DFT results

With HSE06, we obtain for Sr2RhZn in R3m a theoretical band gap of 0.00 eV.